First-principles data

CAN-SiO2 (365 K, 1.5 bar), 20% Xe in Kr, emptied to 0.02 bar | PBE-D4 | uptake difference q_ads − q_des 0.502 mmol/g
CAN-type AlPO4 at 360 K and 3 bar, 10% CF4 in N2, emptied to 0.02 bar | PBE-D4 | uptake difference q_ads − q_des 0.472 mmol/g